formula & space group & system & method & remark & smallest-magnitude principal value of the ²⁷Al hyperfine tensor [MHz] & intermediate-magnitude principal component of A(²⁷Al) [MHz] & principal ²⁷Al hyperfine coupling of largest magnitude [MHz] \\
\hline
α-Al2O3 & R-3c & interstitial Ta, charge 0, spin 1/2, about C1 symmetry, nucleus: Al with 5 O at 1.78 to 2.06 Å, 2.31 Å from the atom with the most spin & HSE06 & the isotropic part lacks core polarization & -17.9 & -20.0 & -21.2 \\
wurtzite AlN & P63mc & Hg on Al's site, charge +1, spin 1, about Cs symmetry, nucleus: Al with 4 N at 1.87 to 1.92 Å, 1.92 Å from the atom with the most spin & HSE06 & the isotropic part lacks core polarization & -8.35 & -9.91 & -10.0 \\